Calculated properties

We ran DFT-r2SCAN on SrAl4S7 in C2/c (remark: doubtful) and found that its mean electron mass is 0.86 electron masses.